First-principles data

| compound | functional | remark | log10 of the high-pressure rate constant in s⁻¹ (200 °C) | log10 of the high-pressure rate constant in s⁻¹ (300 °C) | log10 of the high-pressure rate constant in s⁻¹ (400 °C) |
|---|---|---|---|---|---|
| the gas-phase reaction Pb(NEtMe)2 → PbH(NEtMe) + MeN=CHMe | transition-state theory on PBE0-D3(BJ) | not checked against measurements | 1.0 | 3.2 | 4.8 |